Computed values

SCAN+rVV10 run on monoclinic Sc2Pd2Pt2Zn3 (Cm, #8) finished: R at 589 nm = 57.27 %, n at 589 nm = 2.386, absorption index k at 589 nm = 3.297, n at 193 nm = 1.510, absorption index k at 193 nm = 2.080
LDA run on orthorhombic Rh4Cu2Ag3 (Immm, #71) finished: R at 589 nm = 68.01 %, n at 589 nm = 2.652, absorption index k at 589 nm = 4.452, n at 193 nm = 1.002, absorption index k at 193 nm = 1.547